DFT results

Compound	Symmetry	Theory	Result
BaAgBi	P6₃/mmc	r2SCAN meta-GGA	ΔH_f -0.80 eV atom⁻¹
Ca₂(PF₆)₂ClF	P1̄	DFT (PBEsol)	relaxed Ce³⁺ 5d level energy 4.31 eV
Si₈P₅S₂	C2/m	r2SCAN meta-GGA	mass per unit volume 1.76 g/cm3; cohesive energy E_c 4.23 eV atom⁻¹
LiB₂PS₂	I4̄m2	G0W0@r²SCAN	minimum direct gap from r²SCAN-based G₀W₀ 2.47 eV; energy difference between the lowest direct and fundamental quasiparticle gaps (G₀W₀, r²SCAN starting point) 0.00 eV